First-principles data

According to r2SCAN+rVV10, a shorted capacitor of tetragonal (P4mm) BaTiO3 (001) on SrO-ended SrRuO3(001) and under TiN(001) (17 cation planes thick, ending in TiO2, cubic perovskite SrRuO3 and rock-salt TiN strained to fit the film, abrupt single-domain model, polarized away from the top interface, planes counted from the interface that the polarization points away from) (remark: not checked against measurements; the top electrode is strained by up to 6.1%) has an out-of-plane polar displacement of cations relative to anions in cation layer 7 of 0.14 Å, an out-of-plane polar displacement of cations relative to anions in cation layer 8 of 0.13 Å, an out-of-plane polar displacement of cations relative to anions in cation layer 9 of 0.14 Å, an out-of-plane polar displacement of cations relative to anions in cation layer 10 of 0.13 Å, an out-of-plane polar displacement of cations relative to anions in cation layer 11 of 0.14 Å and an out-of-plane polar displacement of cations relative to anions in cation layer 12 of 0.13 Å.
At the r2SCAN+rVV10 level, a short-circuited V(001)/PbZr0.5Ti0.5O3(001)/V(001) capacitor with a tetragonal P4mm film (16 cation planes thick, ending in (Zr,Ti)O2 below and PbO above, ordered alloy, bcc V strained to fit the film, single domain, polarized toward the top interface, planes counted from the interface that the polarization points away from) (remark: not checked against measurements; the electrode is strained by up to 5.3%) shows an out-of-plane polar displacement of cations relative to anions in cation layer 7 of 0.38 Å, an out-of-plane polar displacement of cations relative to anions in cation layer 8 of 0.51 Å, an out-of-plane polar displacement of cations relative to anions in cation layer 9 of 0.38 Å, an out-of-plane polar displacement of cations relative to anions in cation layer 10 of 0.51 Å, an out-of-plane polar displacement of cations relative to anions in cation layer 11 of 0.38 Å and an out-of-plane polar displacement of cations relative to anions in cation layer 12 of 0.51 Å.